Q: What does GGA-PBEsol give for Ba2TaSnO6 (Fm-3m, #225)?
A: The computed band gap is 0.00 eV.

Q: What does GGA-PBEsol give for SrAuH3 (R3m, #160)?
A: The volume is 13.5 A^3/atom.

Task: estimate the GGA-PBEsol result for V4W (I4/m, #87).
Answer: elastic stiffness c33 345.8 GPa, elastic stiffness c44 38.53 GPa, Poisson's ratio νH in the Hill approximation 0.384, longitudinal wave speed cL in a polycrystal 5.540 km/s, transverse wave speed cT in a polycrystalline solid 2.408 km/s and Debye temperature derived from elastic moduli 340.1 K

Q: What does optB88-vdW give for ordered Ga0.5Al0.5N (P4/mmm, #123)?
A: The volume is 9.3 A^3/atom.

Q: What does GGA-PBEsol give for In2Al2NSb3 (Amm2, #38)?
A: The volume is 27.4 A^3/atom.

Q: What does HSE give for BeCdGe2P4 (I-4, #82)?
A: The computed band gap is 1.75 eV.

Task: estimate the HSE result for SrSn2S3 (I4/mmm, #139) (at the lattice parameters of CaSn2S3).
Answer: R(589 nm) 47.32 %, index of refraction n for 589 nm light 4.866, optical extinction coefficient at a wavelength of 589 nm 1.594, index of refraction n for 193 nm light 1.554 and optical extinction coefficient at a wavelength of 193 nm 1.694

Q: What does r2SCAN+D3(BJ) give for Ba2LuO3Br (P4/nmm)?
A: The effective mass of electrons is 0.64 m0.

Task: estimate the PET-OMAD-S (machine-learned potential) result for ordered SnS0.25Te0.75 (R-3m, #166) (uniaxial [11-20] strain of -1%).
Answer: volume 28.9 A^3/atom

Q: What does GGA-PBEsol give for VGe2 (vanadium digermanide) (I4/mmm, #139) (shear strain of +3.6% between the [001] and [110] directions) (remark: without LO-TO splitting)?
A: The highest phonon wavenumber at q = 0 (without LO–TO splitting) is 254 cm⁻¹.

Task: estimate the HSE result for VPd3 (R-3m, #166).
Answer: D(E) averaged from about 0.4 eV below to about 0.4 eV above EF 0.479 states/eV per atom, spin polarisation near the Fermi level 10.40 % and largest local spin magnetic moment μ_spin 1.908 Bohr magnetons

Task: estimate the PBEsol+DMFT result for zinc-blende cobalt mononitride (uniaxial [110] strain of -4.5%).
Answer: maximum long-time d-shell magnetic moment in the paramagnetic phase 0.274 Bohr magnetons, largest instantaneous d-electron local moment 1.633 Bohr magnetons and quasiparticle mass renormalisation 1.443

Task: estimate the PBEsol+D3(BJ) result for Rb2NaAlH6 (Fm-3m).
Answer: orientationally averaged electronic relative permittivity εr,∞ 3.478, n∞ (orientational average) 1.865 and birefringence (ne − no) 0.000

Measurements on Pd2Si (P-62m) find a formation enthalpy of -240 kJ/mol (298 K).
Task: estimate the HSE result for Pd2Si (palladium silicide) (Fm-3m, #225) (remark: doubtful: it includes the strain energy of another functional's geometry).
Answer: ΔEf -0.74 eV/atom

Task: estimate the GGA-PBEsol result for Ti2CAs (R3m, #160).
Answer: ΔEf -0.94 eV/atom

Task: estimate the PET-OMAD-S (machine-learned potential) result for CuInGe (F-43m, #216) (remark: without LO-TO splitting).
Answer: highest phonon wavenumber at q = 0 (without LO–TO splitting) 169 cm⁻¹

Task: estimate the GGA-PBEsol result for Sc2CuAl3 (R-3m, #166).
Answer: compression modulus 99 GPa

Task: estimate the PBEsol+U+SOC result for SrEuAu2P2 (Imm2, #44).
Answer: D(E) averaged from about 0.4 eV below to about 0.4 eV above EF 0.196 states/eV per atom, largest local spin magnetic moment μ_spin 6.698 Bohr magnetons and largest single-atom μ_orb (magnitude) 0.031 Bohr magnetons

Q: What does LDA give for Pt4TeS3Se4 (Cm, #8) (remark: doubtful: it includes the strain energy of another functional's geometry)?
A: The ΔEf is -0.43 eV/atom.

Task: estimate the HSE result for Cu3BS4 (I-42m, #121).
Answer: lowest zone-center optical phonon frequency (negative if imaginary) 104.3 cm⁻¹

Q: What does DD-RSH-CAM give for Ba2NF (R-3m, #166) (external pressure of 2 GPa)?
A: The computed direct gap Eg,dir is 2.509 eV.

Task: estimate the HSE result for PdCuPO (P4/nmm, #129).
Answer: lowest zone-center optical phonon frequency (negative if imaginary) 26.21 cm⁻¹

Task: estimate the PBEsol+D3(BJ) result for CdHg2Te3 (I-4m2, #119) (remark: doubtful: it includes the strain energy of another functional's geometry).
Answer: ΔEf -0.09 eV/atom

Task: estimate the M08-HX result for otavite (CdCO3) (R-3c) (at 1.5 GPa).
Answer: computed band gap 8.17 eV